Simulation summary

Ti$_3$Re$_2$FeO [Fd$\bar{3}$m] / r²SCAN, with independent particles / film extinction coefficient at 365 nm 3.50 / thin-film refractive index (n) at λ = 365 nm 2.86
SrCo2Al9 [P6/mmm], (30-31) surface, no spin / r2SCAN / surface energy γ 1.47 J/m^2
NbVTe$_2$Cl$_6$O$_2$F$_8$ [Pm] / HSE06 / theoretical band gap including spin-orbit coupling 4.20 eV
Ta$_3$Mo$_3$N$_4$ [Cm] / r2SCAN / D$_{calc}$ 12.72 g/cm^3 / ΔE vs. competing phases 55 meV/atom / cohesive energy 6.86 eV atom⁻¹ / density of states at the Fermi energy 0.27 per eV per atom
K$_3$InSn [Cmc2$_1$] / r²SCAN+rVV10 / ΔH$_f$ -0.25 eV atom⁻¹
Ba$_2$Fe$_4$OS$_5$ [Pmm2] / r2SCAN / maximum local magnetic moment 3.08 Bohr magnetons / magnetization 0.00 T / magnetic energy difference ΔE = E$_{other}$ − E$_{FM}$ (lowest-energy other order) -91 meV per magnetic atom
Ba2TaMoO6 [Fm-3m] / r²SCAN+U / D$_{calc}$ 7.71 g/cm^3 / ΔE vs. competing phases -72 meV/atom
CaMg(TeO$_3$)$_2$ [P2$_1$/c] / r2SCAN / total magnetic moment per atom 0.00 μ_B/atom
Si2Te3 [C2/c] / r²SCAN+rVV10 / κ$_{lat}$ along the a axis at 300 K from the phonon Boltzmann equation in r2SCAN 0.65 W/m·K / lattice contribution to the thermal conductivity along b at 300 K (Boltzmann transport, r2SCAN meta-GGA) 0.73 W/m·K / phonon thermal conductivity along the c axis at 300 K from r2SCAN Boltzmann transport calculations 6.48 W/m·K / mean free path above which phonons carry half of the heat at 300 K (Boltzmann transport, r²SCAN) 44.8 nm / isotope-pure κ$_{ph}$ at T = 300 K, averaged over directions (BTE, r2SCAN) 2.70 W/m·K / relative weight of four-phonon processes in the scattering of heat-conducting phonons at 300 K (r2SCAN Boltzmann transport) 16.0 %
tin tungstate (SnWO$_4$) [Pnna], (121) slab / r2SCAN / surface energy γ 0.40 J/m^2
Fe$_8$Co$_3$Cu [P4/mmm] / r2SCAN / theoretical E$_g$ 0.00 eV
Y2Mg2Zn15 [R-3m] / phonons alone in r²SCAN, at 300 K / conduction-electron mean free path at 300 K calculated with r2SCAN plus any correction for spin-orbit interaction 12.0 nm / phonon contribution to the electrical resistivity at 300 K 17.85 μΩ-cm
SrAc2H4S2 [I4/mmm] / r2SCAN / B$_0$ 59 GPa
C14 WBe2 [P63/mmc], (20-21) surface / r2SCAN / surface energy γ 3.49 J/m^2
PbHgSe2 [P3m1], wavelength: 980, thickness: 1000, diameter: 20, bias: 1, gap: HSE06, bands: hse06 / HSE06, with r²SCAN's spin-orbit correction / theoretical energy gap of the photodiode's absorbing layer 0.88 eV
Ca$_2$FeOsO$_6$ [R32] / r²SCAN+U / cell volume per atom 11.5 Å³ per atom
ThGe$_4$S$_6$ [P$\bar{1}$] / r²SCAN+rVV10 / ΔH$_f$ -0.72 eV atom⁻¹
RbNb3O8 [P21/m] / HSE06 / theoretical E$_g$ 4.86 eV
Rh$_3$Sn$_2$Bi [P$\bar{6}$2m], (0001) slab / r2SCAN / vacuum work function 4.25 eV
Os$_2$IrB$_6$ [Cmcm] / r2SCAN / cell volume per atom 9.2 Å³ per atom
chalcopyrite cadmium germanium phosphide, temperature: 300, mass of: Ge, mass: 118.7 / Boltzmann equation in r²SCAN, with Ge's mass set to 118.7 / directionally averaged κ$_L$ at 300 K from the r2SCAN phonon BTE with one element's mass altered 17.01 W/m·K / r2SCAN Boltzmann-transport lattice thermal conductivity κ$_l$ along the best-conducting direction at 300 K after mass substitution on one element 17.14 W/m·K / minimum over directions of the lattice thermal conductivity κ$_l$ at 300 K from r2SCAN Boltzmann transport with mass substitution on one element 16.94 W/m·K / lattice thermal conductivity anisotropy κ$_{max}$/κ$_{min}$ at 300 K with one element's mass changed (BTE, r2SCAN) 1.01 / direction-averaged κ$_L$ at 300 K without isotope scattering (r2SCAN phonon BTE, modified atomic mass for one element) 18.00 W/m·K / mean phonon Γ/ω at 300 K (r2SCAN BTE, atomic mass of one species altered) 0.48 %
ordered Hf$_{0.3}$Ti$_{0.7}$O$_2$ [P2$_1$/c] / HSE06 / total magnetic moment per atom 0.00 μ_B/atom
ThPa2Te3 [Cmcm] / vdW-DF-cx / ΔH$_f$ -0.72 eV atom⁻¹
post-perovskite calcium iridate, (131) slab / r2SCAN / surface energy γ 1.58 J/m^2